First-principles data

tetragonal NiLuBC (space group No. 129) by DFT-r2SCAN => elastic modulus c11 315 GPa, elastic modulus c12 105 GPa, elastic modulus c13 110 GPa, elastic modulus c33 319 GPa, elastic modulus c44 88.5 GPa, elastic modulus c66 154 GPa
orthorhombic ZnIrCa₂ (space group No. 38) by DFT-r2SCAN => elastic modulus c44 28.8 GPa, elastic modulus c55 24.7 GPa, elastic modulus c66 29.2 GPa
orthorhombic Mg₄La₃Si₄ (space group No. 71) by DFT-r2SCAN => elastic modulus c11 105 GPa, elastic modulus c12 25.6 GPa, elastic modulus c13 38.3 GPa, elastic modulus c22 141 GPa, elastic modulus c23 41.0 GPa, elastic modulus c33 126 GPa
monoclinic CuNi₂Y₂ (space group No. 15) by DFT-r2SCAN => elastic modulus c44 25.6 GPa, elastic modulus c55 36.8 GPa, elastic modulus c66 21.4 GPa, elastic modulus c15 -12.5 GPa, elastic modulus c25 12.8 GPa, elastic modulus c35 -3.8 GPa
monoclinic Mg₂Si₅N₈ (space group No. 9) by DFT-r2SCAN => elastic modulus c44 120 GPa, elastic modulus c55 111 GPa, elastic modulus c66 106 GPa, elastic modulus c15 -11.2 GPa, elastic modulus c25 5.7 GPa, elastic modulus c35 -17.7 GPa
tetragonal ZnCdMg₂S₄ (space group No. 121) by DFT-r2SCAN => elastic modulus c11 82.6 GPa, elastic modulus c12 56.1 GPa, elastic modulus c13 55.3 GPa, elastic modulus c33 78.4 GPa, elastic modulus c44 33.1 GPa, elastic modulus c66 33.5 GPa
orthorhombic In₄Ni₂Y₅ (space group No. 55) by DFT-r2SCAN => elastic modulus c44 44.1 GPa, elastic modulus c55 53.5 GPa, elastic modulus c66 43.2 GPa
monoclinic Pd₈MnTe₂ (space group No. 12) by DFT-r2SCAN => elastic modulus c44 53.9 GPa, elastic modulus c55 23.5 GPa, elastic modulus c66 38.4 GPa, elastic modulus c15 -2.0 GPa, elastic modulus c25 3.1 GPa, elastic modulus c35 16.7 GPa